DFT results

orthorhombic Ta2Nb2Mn3Fe (No. 25), 4 + 4 superlattice by r2SCAN (remark: doubtful: differences from other cells or methods may come from unequal k-meshes, smearings or other settings) => net spin moment 0.1 μB per atom
CoNiIr4Si4 (P-3m1), 1 + 1 superlattice by r2SCAN => heat of formation -0.6 eV per atom
hexagonal Nb2Ir2SiGe (No. 187) by PET-OMat-S (machine-learned potential) => heat of formation -0.6 eV per atom
hexagonal ReWTe4 (No. 187), 1 + 1 superlattice by rev-vdW-DF2 => net spin moment 0.1 μB per atom
Hf2CuPd (Pmm2), 3 + 3 superlattice by HSE06 => theoretical bandgap energy 0.0 eV
AgGa3AsPSe2 (Pmm2), 1 + 1 superlattice by PBEsol => heat of formation -0.4 eV per atom
AlB2-type TaB2 (No. 191) by HSE06 => theoretical bandgap energy 0.0 eV; vs expt.: band gap 0 eV (metallic, no gap)
BiNbO4 (Cmc21) by HSE06 => strong-absorption edge at α = 10 × 10⁴ cm⁻¹ 4.648 eV, R(589 nm) 15.55 %, index of refraction n for 589 nm light 2.302, imaginary part of the refractive index at 589 nm 0.000, index of refraction n for 193 nm light 2.753, imaginary part of the refractive index at 193 nm 1.383
Y3AsTe2 (P-3m1) by MS-PBEl (remark: doubtful: it includes the strain energy of another functional's geometry) => heat of formation -1.5 eV per atom
NiZn3 (I4/mmm) by PET-OMat-S (machine-learned potential) => mean atomic volume 13 Å³/atom
ZnSe by r2SCAN => Voigt–Reuss–Hill shear modulus 30.80 GPa, VRH Young's modulus 79.94 GPa, elastic stiffness coefficient c11 91.27 GPa, elastic stiffness coefficient c12 53.14 GPa, elastic stiffness coefficient c44 42.48 GPa, Hill-averaged Poisson ratio 0.298; vs expt.: shear modulus 28.5 GPa (polycrystal), Young's modulus 67 GPa (polycrystal, standard CVD), C11 80.7 GPa (zincblende, 298 K), C12 48.8 GPa (cubic ZnS structure), C44 44.05 GPa (cubic, single crystal, 298 K), Poisson's ratio 0.28 (polycrystal, CVD)
In2TeSe (R3m) by PET-OMat-S (machine-learned potential) => compression modulus 35 GPa
ZrCr2Se (Cmcm) by MS2 (remark: not the ground state; doubtful) => density of states within about 0.4 eV of the Fermi energy 0.700 states/eV per atom
monoclinic CaCdP (No. 12) by vdW-DF3-opt1 => theoretical bandgap energy 0.9 eV
tetragonal MnFeB (No. 127), 1 + 1 superlattice by PBEsol+DMFT => max. long-lived d moment (PM state) 0.649 μB, largest equal-time local magnetic moment of any d shell 2.028 μB, effective mass enhancement 1.771
tetragonal MnRhZn2 (No. 123) by HSE06 => density of states within about 0.4 eV of the Fermi energy 0.338 states/eV per atom, spin polarisation near the Fermi level -30.74 %, max. atomic spin moment ms 4.237 μB